First-principles data

A neutral Ta-on-Si antisite in Ba3Fe3Si2TaO14 (P321) (46-atom cell) was studied in DFT (PBEsol) (remark: not the ground state), where its total magnetic moment per cell equals 29 Bohr magnetons and its max. atomic spin moment m$_s$ equals 3.655 Bohr magnetons.

Within DFT (PBEsol), the (010) facet of LaCO (#12) (7.9 Å thick film) is found to have an E$_{surf}$ of 0.9 J/m².